Crystal & Space group & System & Functional & Remark & Result \\
\hline
Mg2Ni3In & P63/mmc, No. 194 & (11-20) facet, 7.6 Å film & DFT-HSE06 & - & density of states within about 0.2 eV of the Fermi level 0.341 states/eV per atom \\
CuFeSb & - & film with its surfaces parallel to the (100) planes, about 8 Å thick, with Au for the outermost Cu & DFT-r2SCAN & - & work function 4.64 eV \\
Ti3TaCoAl5 & P4mm, No. 99 & - & EAM (force field) & doubtful: it relaxed to a cell whose proportions differ from the given one's by over 8% & elastic constant C11 179.0 GPa; elastic constant C12 39.78 GPa; elastic constant C13 66.01 GPa; elastic constant C33 91.30 GPa; elastic constant C44 32.85 GPa \\
Ba3Sr3Sn2PbGe3 & C2, No. 5 & - & optB86b-vdW & doubtful: it includes the strain energy of another functional's geometry & energy of mixing from BaSrSnGe and BaSrPbGe in the Amm2 structure 0.233 meV/atom \\
RuPtNi2Al4 & P4/mmm & Au substituting for Ni (site 1 of 2), 1 in 8 & HISS & - & density of states within about 0.4 eV of the Fermi level 0.252 states/eV per atom \\
W2MoS4Te2 & - & two-dimensional (2D) nanosheet & HSEsol & doubtful & electron affinity 3.29 eV \\
Mo2SSe2Te & P-6m2, No. 187 & neutral Mo(Se) (site 1 of 2), 36-atom cell, from the pure elements & DFT (LDA) & doubtful: it includes the strain energy of another functional's geometry & defect formation energy 4.77 eV \\
HfTa3Sb4 & R3, No. 146 & - & DFT-PBEsol & - & density of states within about 0.4 eV of the Fermi level 0.616 states/eV per atom; shear modulus (Hill average) 70.99 GPa; Young's modulus (Hill average) 183.9 GPa; highest zone-centre vibration of the computed cell 211.9 cm⁻¹; energy of mixing from HfSb and TaSb in the P213 structure 2.308 meV/atom; Poisson's ratio (Hill average) 0.295 \\
Sr2Pd4P3Sb & P-4m2, No. 115 & - & DFT-HSE06 & - & density of states within about 0.4 eV of the Fermi level 0.388 states/eV per atom \\
Sr2Sn & - & film with its surfaces parallel to the (001) planes, about 10 Å thick & DFT-PBEsol & - & electron affinity 2.41 eV \\
K2NiF4-type Ca2SiO4 & - & - & DFT-PBEsol & - & calculated band gap 4.29 eV \\
Ti3Ru & Fm-3m, No. 225 & (110) facet, 6.6 Å film & DFT-r2SCAN & - & density of states within about 0.2 eV of the Fermi level 0.916 states/eV per atom; spin polarisation near the Fermi level 1.31 %; largest spin moment on one atom 1.263 μB \\
Mn23C6 & Fm-3m, No. 225 & Co(Mn) (3-fold site), 1 in 23 & DFT-PBEsol & doubtful & substitution energy 0.29 eV \\
ScZn2BiO6 & R3, No. 146 & neutral Vac(Sc), 40-atom cell & DFT-HSE06 & - & calculated widest gap near the Fermi level 1.312 eV; calculated gap between filled and empty levels 0.323 eV; net spin moment of the cell 3 μB; largest spin moment on one atom 0.469 μB \\
Sc6IrRh3Sn2 & I4mm & - & DFT-PBEsol & - & energy of formation -0.88 eV/atom \\
Y2Cu4GaAl3 & P-4m2, No. 115 & neutral Ga(Y), 30-atom cell, from the pure elements & DFT-PBEsol & - & defect formation energy 3.14 eV \\
W2NiB2 & Immm, No. 71 & (010) facet, 9.1 Å film & DFT-HSE06 & doubtful: it includes the strain energy of another functional's geometry & surface energy 3.42 J/m2 \\
ordered Ga0.75Al0.25N & I-42m, No. 121 & neutral Al(Ga) (site 1 of 2), 32-atom cell, from the pure elements & DFT-PBEsol & - & defect formation energy -1.74 eV \\
ZrPt2S2Se4 & Cm, No. 8 & two-dimensional (2D) nanosheet, 2 layers & TASK & - & calculated band gap 1.22 eV \\
In4HfSn2O12 & P1, No. 1 & - & DFT-PBEsol & - & mean electron mass 0.22 m_e \\
Pb3CdSnTe5 & Cm, No. 8 & (010) facet, 6.7 Å film & DFT-HSE06 & - & calculated band gap 0.77 eV \\
TiMn2S6 & P-3m1, No. 164 & neutral Ti(Mn), 36-atom cell, from the pure elements & r2SCAN+rVV10 & - & defect formation energy -1.85 eV \\
Mg2IrCuO6 & R3, No. 146 & neutral Vac(Cu), 40-atom cell & DFT-r2SCAN & - & density of states within about 0.4 eV of the Fermi level 0.588 states/eV per atom \\
BaAuZnGa2 & I-4m2 & - & PET-OMat-S (machine-learned potential) & - & shear modulus (Hill average) 13.87 GPa; Young's modulus (Hill average) 37.93 GPa; elastic constant C11 80.30 GPa; elastic constant C12 16.17 GPa; elastic constant C13 45.76 GPa; elastic constant C33 54.90 GPa \\